{"formula": "tetragonal Bi2LaO4Cl", "sg": "P4/mmm", "xc": "r2SCAN meta-GGA", "heat of formation [eV/atom]": -2.18}
{"formula": "rhombohedral Mo2Cs3Br9", "sg": "R3m", "xc": "r2SCAN+rVV10", "total magnetic moment per atom [μB/atom]": 0.43}
{"formula": "(S4)(PF6)2", "sg": "C2/m", "xc": "r2SCAN+D4", "average volume per atom [Å^3/atom]": 14.7}
{"formula": "tetragonal Rh5Nb4As5", "sg": "I-4", "xc": "HSE06 hybrid DFT", "theoretical bandgap energy [eV]": 1.47}
{"formula": "scheelite-type WBaO4", "xc": "r2SCAN meta-GGA", "ε_elec from r2SCAN": 3.27}
{"formula": "rhombohedral LaTlS2", "sg": "R-3m", "xc": "r2SCAN+rVV10", "heat of formation [eV/atom]": -1.74}
{"formula": "orthorhombic CBr3F", "sg": "Pnma", "xc": "r2SCAN+D4", "total magnetic moment per atom [μB/atom]": 0.00}
{"formula": "tetragonal ZnNi2Co3", "sg": "P4/mmm", "case": "double counting: fixed, kelvin: 600", "xc": "PBEsol+DMFT at 600 K with a fixed double counting, paramagnetic", "DMFT spectral gap in the paramagnetic state [eV]": 0.0, "DMFT mass enhancement 1/Z": 2.2, "coefficient of the T-linear electronic heat capacity per formula unit in DMFT [mJ/(mol K²)]": 61.4, "largest PM-state long-lived site magnetic moment along one axis calculated with DMFT [Bohr magnetons]": 0.9, "maximum DMFT instantaneous local moment √⟨m_z²⟩ [Bohr magnetons]": 1.65}
{"formula": "tetragonal Ba2CuO5C", "sg": "P-42_1m", "xc": "r2SCAN meta-GGA", "maximum atomic magnetic moment μ_max [Bohr magnetons]": 0.49, "magnetization [T]": 0.00, "energy by which FM order is favored over the best competing order [meV per magnetic atom]": -56}
{"formula": "triclinic CrLuF5", "sg": "P-1", "xc": "r2SCAN+U+rVV10", "heat of formation [eV/atom]": -3.58}
{"formula": "tetragonal Ni2Mg7Ca8", "sg": "I4/mmm", "xc": "r2SCAN meta-GGA", "average volume per atom [Å^3/atom]": 28.9}
{"formula": "K2LiInP2", "sg": "Ibam", "xc": "HSE06 hybrid DFT", "theoretical lowest direct bandgap [eV]": 2.11}
{"formula": "CsFe2Sb2O7", "sg": "P1", "xc": "r2SCAN+U", "heat of formation [eV/atom]": -1.60}
{"formula": "orthorhombic BiZn2BaAs", "sg": "Pnma", "xc": "HISS", "band gap calculated with HISS [eV]": 0.38, "theoretical difference between the lowest direct and fundamental band gaps (E_dir − Eg) in HISS [eV]": 0.00}
{"formula": "monoclinic PdPb2NaF11", "sg": "Cm", "xc": "r2SCAN meta-GGA", "mass per unit volume [g/cm³]": 5.37, "energy relative to competing phases [meV/atom]": 46, "cohesive energy of the solid [eV/atom]": 3.46}
{"formula": "monoclinic CrBF5", "sg": "C2", "xc": "r2SCAN+U", "maximum atomic magnetic moment μ_max [Bohr magnetons]": 3.09, "magnetization [T]": 0.00, "energy by which FM order is favored over the best competing order [meV per magnetic atom]": -18}
{"formula": "rhombohedral BiGaB2O6", "sg": "R-3", "xc": "r2SCAN meta-GGA", "compression modulus [GPa]": 168}
{"formula": "rhombohedral BiTl2NaF6", "sg": "R-3", "xc": "r2SCAN+rVV10", "heat of formation [eV/atom]": -2.40}
{"formula": "rhombohedral TiHgO3", "sg": "R3c", "xc": "r2SCAN meta-GGA", "heat of formation [eV/atom]": -2.09}
{"formula": "orthorhombic IrTeBr", "sg": "Pnma", "xc": "optB86b-vdW", "mass per unit volume [g/cm³]": 8.99}
{"formula": "tetragonal CrSrHO2", "sg": "P4/mmm", "xc": "HSE06 hybrid DFT", "theoretical bandgap energy [eV]": 2.69}
{"formula": "LaPdBiSb", "sg": "P4/nmm", "xc": "r2SCAN meta-GGA", "compression modulus [GPa]": 65}
{"formula": "cubic Pt3EuB", "sg": "Fd-3m", "xc": "r2SCAN meta-GGA", "total magnetic moment per atom [μB/atom]": 1.38}
{"formula": "trigonal ZrK2As2Se6", "sg": "P-3", "xc": "DD-r2SCANH with spin-orbit coupling", "difference between the lowest direct and fundamental band gaps (E_dir − Eg) in DD-r2SCANH [eV]": 0.10}
{"formula": "rhombohedral ZrTlF6", "sg": "R-3", "xc": "r2SCAN meta-GGA", "mass per unit volume [g/cm³]": 4.82, "energy relative to competing phases [meV/atom]": 146, "cohesive energy of the solid [eV/atom]": 4.78}
{"formula": "monoclinic Hf2CrO5", "sg": "C2/m", "xc": "DFT (PBE)", "heat of formation [eV/atom]": -2.84}
{"formula": "hexagonal Be2Ir", "sg": "P-62m", "xc": "DFT (PBE)", "mass per unit volume [g/cm³]": 10.70, "cohesive energy of the solid [eV/atom]": 5.23, "Fermi-level density of states [per eV per atom]": 0.22}
{"formula": "hexagonal GaCrVC", "sg": "P6_3mc", "xc": "r2SCAN meta-GGA", "compression modulus [GPa]": 157}
{"formula": "orthorhombic MgLi2H4", "sg": "Imma", "xc": "r2SCAN meta-GGA", "heat of formation [eV/atom]": -0.37}
{"formula": "orthorhombic IrTi2Sc2B5", "sg": "Cmcm", "xc": "r2SCAN meta-GGA", "average volume per atom [Å^3/atom]": 11.1}
{"formula": "triclinic WSn2O3F4", "sg": "P-1", "case": "no spin", "xc": "r2SCAN+rVV10", "heat of formation [eV/atom]": -2.28}
{"formula": "cubic WScF6", "sg": "Fm-3m", "xc": "r2SCAN meta-GGA", "average volume per atom [Å^3/atom]": 16.8}